Within derived from the RPA on a second structure type (on r2SCAN's orbitals), wurtzite MgSe [P63mc] (type: rock salt) is found to have an absolute RPA energy difference from the rock-salt structure of 7 meV per atom.

Within derived from the RPA on a second structure type (on r2SCAN's orbitals), MgPo [P63mc] (type: rock salt) is found to have an absolute RPA energy difference from the rock-salt structure of 37 meV per atom.

wurtzite LiI (type: rock salt) was studied in derived from the RPA on a second structure type (on r2SCAN's orbitals), where its absolute RPA energy difference from the rock-salt structure equals 14 meV per atom.

Within derived from the RPA on a second structure type (on r2SCAN's orbitals), wurtzite LiCl (type: rock salt) is found to have an absolute RPA energy difference from the rock-salt structure of 5 meV per atom.